* Mg₄TeSe₂S (P4̄m2, no. 115): AFQMC on cohesion (with the RPA's size correction) cohesive energy by AFQMC 3.531 eV per atom, share of the cohesive energy that comes from correlation 29 %